Simulation summary

formula	symmetry	theory	atomic volume [Å³/atom]
BaSrPb2Se4	P2/m	SOGGA	30.2